Crystal, Symmetry, Functional, Calculated Eg^dir (G0W0+SOC) [eV], Calculated energy of the minimum direct gap above Eg in G₀W₀ with SO coupling [eV]
defect chalcopyrite CdIn2Se4, I-4, G0W0 from r2SCAN (with r2SCAN's spin-orbit coupling added), 1.99, 0.00
CdSc2Se4, Fd-3m, G0W0 from r2SCAN (with r2SCAN's spin-orbit coupling added), 1.71, 0.00